Computed values

PET-OMat-S (machine-learned potential) predicts that Hf4Ru3Co in Pmmm, #47 (-1% biaxial strain in the (001) plane) has a strain energy of 3.395 meV per atom and a mean in-plane stress σ∥ (positive = tensile) of -3.306 GPa.
GFN1-xTB (tight binding) predicts that Ga4As3Bi in P-43m, #215 (+3% shear strain between [001] and [110]) has a strain energy of 1.950 meV per atom and a τ of 0.794 GPa.
r2SCAN+D3(BJ) gives tetragonal calcium titanium oxide (+0.75% uniaxial strain along [110]) a strain energy of 0.579 meV per atom and a stress along the uniaxial loading direction (positive for tension) of 2.220 GPa.
CHGNet 0.3.0 (machine-learned potential) gives Ni4In3Sn2Sb in P3m1, #156 (-3.6% biaxial strain in the (0001) plane, other dimensions held) a strain energy of 31.47 meV per atom and a mean in-plane stress σ∥ (positive = tensile) of -8.003 GPa.